DFT results

1. IrTe [P6_3/mmc, hexagonal]: DFT (r2SCAN) formation energy 0.1 eV/atom
2. Rb2Ti3InBi4 [R-3m, rhombohedral]: DFT (PBEsol) formation energy -0.3 eV/atom
3. Li2HgSnTe4 [I-42m, tetragonal]: r²SCAN+rVV10 formation energy -0.6 eV/atom
4. Ba2NiScGeO3 [P4/nmm, tetragonal]: r²SCAN+rVV10 formation energy -2.5 eV/atom
5. Hf16Ta2CdGa4C12Bi4 [P-3m1]: r²SCAN+rVV10 formation energy -0.8 eV/atom
6. Mg6ThO8 [P4/nmm, tetragonal]: r²SCAN+U formation energy -3.2 eV/atom
7. Ca7Al [Fm-3m]: DFT (r2SCAN) formation energy 0.1 eV/atom
8. Zr2Si3S [Cmcm, orthorhombic]: DFT (r2SCAN) formation energy -1.0 eV/atom
9. Y2C3Te [C2/m, monoclinic]: r²SCAN+rVV10 formation energy -0.7 eV/atom
10. CsPt4Si4 [I4/m, tetragonal]: DFT (r2SCAN) formation energy -0.7 eV/atom
11. GaSi3Se [R3m, rhombohedral]: HSE06+D3 formation energy -0.1 eV/atom
12. GeSeF2 [Pna21]: hybrid DFT (HSE06) formation energy -1.7 eV/atom
13. Tb3SbSe3 [I4_132, cubic]: r²SCAN+rVV10 formation energy -1.9 eV/atom
14. KBa7Fe4S16 [Pm, monoclinic]: r²SCAN+rVV10 formation energy -1.5 eV/atom
15. Cs5LaBi4Te10 [Cmcm, orthorhombic]: r²SCAN+rVV10 formation energy -0.9 eV/atom
16. Ba3Y2MoO9 [Immm, orthorhombic]: DFT (r2SCAN) formation energy -3.2 eV/atom
17. LiIrSi2 [Cmcm, orthorhombic]: DFT (r2SCAN) formation energy -0.6 eV/atom
18. Cd4SeS3 [Pm-3m, cubic]: r²SCAN+rVV10 formation energy -0.7 eV/atom
19. BaMn3Co8Sn3As2 [P4/mmm, tetragonal]: DFT (r2SCAN) formation energy -0.3 eV/atom
20. β-NaFeO2-type LISe: r²SCAN+rVV10 formation energy -1.0 eV/atom
21. V17Si40 [C222, orthorhombic]: DFT (r2SCAN) formation energy -0.3 eV/atom
22. NaLi3Mo6Se6S2 [R3]: r²SCAN+rVV10 formation energy -0.9 eV/atom
23. Cu2Ga2Si3P4S4 [P-4, tetragonal]: hybrid DFT (HSE06) formation energy -0.5 eV/atom
24. T2-MgAl2C2: DFT (r2SCAN) formation energy -0.2 eV/atom
25. MgAl2Te4 [R-3m]: r²SCAN+rVV10 formation energy -0.7 eV/atom
26. LuCuMg2W4O16 [P2/c, monoclinic]: hybrid DFT (HSE06) formation energy -2.4 eV/atom
27. Hf2ZnGeSi2Se [P4/nmm, tetragonal]: DFT (r2SCAN) formation energy -0.7 eV/atom
28. LiAuO2 [P4_2/mmc, tetragonal]: DFT (r2SCAN) formation energy -1.0 eV/atom
29. Hg2Mo3I7Br [P-1, triclinic]: r²SCAN+rVV10 formation energy -0.4 eV/atom
30. NdEuNi4 [F-43m, cubic]: DFT (r2SCAN) formation energy -0.2 eV/atom
31. Sc5Te4Se4 [C2/m]: r²SCAN+rVV10 formation energy -1.6 eV/atom
32. Si39C41 [P-42m, tetragonal]: DFT (r2SCAN) formation energy -0.3 eV/atom